{"compound": "BaAg2SnSe4", "space_group": "#23", "system": "cadmium dopant on a silver site, 12.5% Cd", "method": "PBE", "remark": "doubtful", "average bond length at the dopant site (2 nearest neighbors) [Å]": 2.646}
{"compound": "BiSbTe3", "space_group": "R3m", "system": "neutral Bi vacancy, 35-atom cell, from the pure elements", "method": "PET-OMat-S+D3(BJ) (machine-learned potential)", "defect formation enthalpy ΔH_f [eV]": 1.72}